Within PET-OMat-S (machine-learned potential), LaMnCoGe (R3m) is found to have a mixing enthalpy with respect to R-3m LaCo2Ge and R-3m LaMn2Ge of -27.11 meV per atom.